Computed values

Compound  Symmetry  Method  Electron mass (in the ab plane) [m_e]
Rb3Cd2PdF9  P-3m1, No. 164  DFT (r2SCAN)  2.6